First-principles data

## Sr8Ga16S31 (P1)
DFT (r2SCAN) results
E$_{form}$: -1.35 eV/atom

## LuBiS3 (R3c)
DFT (r2SCAN) results
E$_{form}$: -1.35 eV/atom

## K2MnO4 (Pnma)
DFT (r2SCAN) results
E$_{form}$: -1.82 eV/atom
experiment: formation enthalpy = -1180 kJ/mol (orthorhombic)

## nickel aluminum silicide (Ni$_6$AlSi) (P4/mmm, no. 123)
DFT (r2SCAN) results
E$_{form}$: -0.43 eV/atom